Computed values

crystal	case	theory	remark	result
clean (0001) facet of Ru	methoxo(methyl)bis(methylcyclopentadienyl)hafnium adsorbed on a full inhibitor layer of trimethoxy(propyl)silane (bound by Si(nPr)(OMe)3 → SiC6H15O3* + ½ H2; 1.9 per nm²), less one molecule per cell,, 1.57 nm² cell	transition-state theory on rev-vdW-DF2//r2SCAN+rVV10	not checked against measurements; with estimated vibrations	Arrhenius desorption activation energy of the intact molecule at 250 °C 1.55 eV; log10[k_des,mol (s⁻¹)] at 150 °C 2.9; log10[k_des,mol (s⁻¹)] at 250 °C 6.5; log10[k_des,mol (s⁻¹)] at 350 °C 8.8
clean (110) facet of Mo	butyltrihydroxysilane adsorbed, 1.12 nm² cell	transition-state theory on rev-vdW-DF2//r2SCAN+rVV10	this method missed its lab check on desorption	Arrhenius desorption activation energy of the intact molecule at 250 °C 1.69 eV; log10[k_des,mol (s⁻¹)] at 150 °C 0.4; log10[k_des,mol (s⁻¹)] at 250 °C 4.3; log10[k_des,mol (s⁻¹)] at 350 °C 6.9; log10[k_des,mol (s⁻¹)] at 450 °C 8.8
clean (110) facet of W	MoCl5 adsorbed on a full inhibitor layer of trichloro(propyl)silane (bound by Si(nPr)Cl3 → SiC3H7* + 3 Cl*; 1.3 per nm²), 1.48 nm² cell	transition-state theory on rev-vdW-DF2//r2SCAN+rVV10	not checked against measurements; the inhibitors move aside, over an unknown barrier; with estimated vibrations	Arrhenius desorption activation energy of the intact molecule at 400 °C 2.79 eV; log10[k_des,mol (s⁻¹)] at 250 °C -8.2; log10[k_des,mol (s⁻¹)] at 400 °C -2.2; log10[k_des,mol (s⁻¹)] at 550 °C 1.6
amorphous Si3N4, surface groups: 4.3 NH2/nm² + 4.3 NH/nm²	HfCl4 adsorbed on a full inhibitor layer of butanoic acid (bound by nPrCOOH + NH2* → C4H7O2* + NH3; 4.3 per nm²), 1.16 nm² cell	transition-state theory on HSE06-D3(BJ)//r2SCAN+rVV10	not checked against measurements; one patch of a glass that a learned potential made; the slab has a lower form; with estimated vibrations	Arrhenius desorption activation energy of the intact molecule at 250 °C 1.33 eV; log10[k_des,mol (s⁻¹)] at 150 °C 3.0; log10[k_des,mol (s⁻¹)] at 250 °C 6.0; log10[k_des,mol (s⁻¹)] at 350 °C 8.1
amorphous HfO2 surface with an OH density of 6.7 nm⁻²	HfCl4 adsorbed on a full inhibitor layer of bis(dimethylamino)dimethylsilane (bound by SiMe2(NMe2)2 + H* → SiC4H12N* + C2H7N; 1.7 per nm²), less one molecule per cell,, 1.19 nm² cell	transition-state theory on rev-vdW-DF2//r2SCAN+rVV10	not checked against measurements; one patch of a glass that a learned potential made; with estimated vibrations	Arrhenius desorption activation energy of the intact molecule at 250 °C 1.81 eV; log10[k_des,mol (s⁻¹)] at 150 °C -3.3; log10[k_des,mol (s⁻¹)] at 250 °C 0.8; log10[k_des,mol (s⁻¹)] at 350 °C 3.6
amorphous Al2O3 surface with an OH density of 7.2 nm⁻²	ethanethiol adsorbed, 1.11 nm² cell	transition-state theory on ωB97M-V//r2SCAN+rVV10	not checked against measurements; one patch of a glass that a learned potential made; the slab has a lower form	Arrhenius desorption activation energy of the intact molecule at 250 °C 0.74 eV; log10[k_des,mol (s⁻¹)] at 150 °C 8.2; log10[k_des,mol (s⁻¹)] at 250 °C 9.9; log10[k_des,mol (s⁻¹)] at 350 °C 11.1; log10[k_des,mol (s⁻¹)] at 450 °C 11.9
SiOCH model surface of methylated a-SiO2 (2.8 Si-CH3/nm², 1.4 OH/nm²)	AsH3 adsorbed, 1.45 nm² cell	transition-state theory on rev-vdW-DF2//r2SCAN+rVV10	not checked against measurements; one patch of a glass that a learned potential made; the slab may have a lower form	Arrhenius desorption activation energy of the intact molecule at 250 °C 0.24 eV; log10[k_des,mol (s⁻¹)] at 150 °C 11.5; log10[k_des,mol (s⁻¹)] at 250 °C 12.0; log10[k_des,mol (s⁻¹)] at 350 °C 12.4; log10[k_des,mol (s⁻¹)] at 450 °C 12.6
clean TiN (100) facet	MoCl5 adsorbed on a full inhibitor layer of hexanethiol (bound by HexSH → C6H13S* + ½ H2; 5.6 per nm²), less one molecule per cell,, 1.78 nm² cell	transition-state theory on rev-vdW-DF2//r2SCAN+rVV10	not checked against measurements; the adsorbed precursor is ionized, so this holds only at about one per cell; with estimated vibrations	Arrhenius desorption activation energy of the intact molecule at 400 °C 0.79 eV; log10[k_des,mol (s⁻¹)] at 250 °C 9.2; log10[k_des,mol (s⁻¹)] at 400 °C 10.9; log10[k_des,mol (s⁻¹)] at 550 °C 12.0